Simulation summary

gas-phase dissociative ionization e⁻ + GaCp → Ga + Cp⁺ + 2 e⁻; PBE0-D3(BJ)//ωB97X-D3(BJ) (remark: not checked against measurements); thermochemical reaction threshold ΔE(0 K) 11.84 eV
ZrO2:Al,Sc (P21/c monoclinic), Al on 6.25% and Sc on 6.25% of cation sites, compensating vacancies on 3.12% of O sites, no applied stress, one SQS realization with cell contents Zr28Al2Sc2O62; HSE06 on r²SCAN+rVV10 geometries (remark: not checked against measurements; a more distorted form of the stress-free polar phase is lower); ΔE vs. Pca2_1 -63.1 meV per formula unit
rutile cell of 8 TiO2 formula units in which 1 Al and 1 Ta occupy Ti sites, lowest-energy configuration found, (001) film under -2% biaxial strain, space group Cm, ideal rutile axes with a ≤ b; LDA (remark: the same calculation in PBEsol on the r2SCAN+rVV10 structure missed its lab check); ε_∞ along a 6.74; ε_∞ (E ∥ b) 6.74; electronic (ion-clamped) permittivity along c 7.53
Ir(CH2CHCH2)(CO)3 adsorbed on the Al/Ir termination of IrAl(110); rev-vdW-DF2 (remark: some starts fell apart, so it may be short-lived); d_min(Ir–Al), adsorbate Ir to surface Al 2.54 Å; d_min(Ir_ads-Ir_surf) 2.86 Å; d_min(C–Ir), adsorbate C to surface Ir 2.01 Å; max. Ir-C bond length (adsorbate) 2.33 Å; maximum C-C bond length within the adsorbate 1.51 Å; max. C-O bond length (adsorbate) 1.18 Å
scission of surface-bound CCCC into surface-bound CCC and a carbon adatom on the Si termination of TaSi2(10-12); harmonic transition-state theory on r²SCAN+rVV10//rev-vdW-DF2 (remark: the same calculation in rev-vdW-DF2 missed its lab check on barriers; the surface itself rearranges); base-10 logarithm of the forward reaction rate constant in s⁻¹ at 200 °C -5.0; base-10 logarithm of the forward reaction rate constant in s⁻¹ at 300 °C -1.8; base-10 logarithm of the forward reaction rate constant in s⁻¹ at 400 °C 0.5
bare W(110), full inhibitor layer of pyridine (bound by pyridine → C5H4N* + ½ H2), 1.48 nm² cell, 4.7 molecules per nm²; r²SCAN+rVV10 (remark: this method missed its lab check on layers' densities and losses); average energy change of the reaction per molecule -1.81 eV; adsorption reaction energy of the weakest-bound molecule in the layer (negative = exothermic) -1.52 eV
gas-phase reaction [InCl2(OH)]2 → 2 InCl2(OH); PBE0-D3(BJ) (remark: not checked against measurements); enthalpy change of dissociation at 298 K 211.9 kJ/mol; molar reaction entropy Δ_rS_m at 298 K and 1 bar 204 J/(mol K)
MeNH2 adsorbed on bare Cu(111), coverage 1.14 per nm², intact; RPBE; d_min(N_ads-Cu_surf) 2.21 Å
electron-induced heterolytic cleavage As2H4 → AsH2AsH⁺ + H⁻ in the gas phase, parent molecule: diarsane; r²SCAN-D4//ωB97X-D3(BJ) (remark: not checked against measurements); thermochemical reaction threshold ΔE(0 K) 10.51 eV
In2S3 (monolayer, structure type α-In2Se3), biaxial strain ε = +2%, relaxation started from a polar configuration, tetrahedrally coordinated metal below and octahedrally coordinated metal above; PBEsol with spin-orbit coupling (remark: not checked against measurements); valence-band maximum (VBM) aligned to the vacuum above the slab (at a fraction 0.38 of the Γ→M line) -7.094 eV; conduction band edge at Γ with respect to the vacuum level above the slab -6.007 eV
amorphous indium gallium zinc oxide with an atomic ratio of In:Ga:Zn = 5:1:3, O atom (neighbours Zn at 2.02 Å (which has 4 O), Zn at 2.04 Å (4 O), In at 2.18 Å (5 O), In at 2.21 Å (6 O)), pristine structure from quench run 3, 1 eV line broadening, absolute energy scale set by the measured peak of ZnO; r²SCAN with half a core hole (remark: such values missed their lab check; a learned potential made the glass); oxygen K-edge XAS onset (0.25 Mb cross-section threshold) 531.34 eV; O K-edge absorption centroid position in the 528–548 eV window 538.58 eV; position of the 1st of 4 absorption peaks at the O K edge 533.4 eV; energy of the 2nd of 4 maxima in the oxygen K-edge X-ray absorption spectrum 535.5 eV; O K-edge absorption peak energy (3rd of 4 peaks) 538.7 eV; O K-edge XAS peak position (4th of 4 peaks) 543.1 eV
bare Si(100) in the p(2×2) buckled-dimer reconstruction, S atom (bonded to 2 H, and to Si of the surface) of intact adsorbed H2S, adsorbed at an areal density of 0.85/nm²; HSE06 ΔSCF on r²SCAN+rVV10 geometries (remark: not checked against measurements; at best metastable, as a reacted form is lower); S 2p3/2 BE shift from S with 2 bonded H neighbors in H2S vapor -0.56 eV